First-principles data

Y₂NbIr₄Ge₃ (P4̄m2)
functional: r²SCAN
electrons per atom (filled shells, Ge 4s): 1.3
band centre from the Fermi level (filled shells, Ge 4s): -9.85 eV
electrons per atom (filled shells, Ge 4p): 2.9
band centre from the Fermi level (filled shells, Ge 4p): -4.18 eV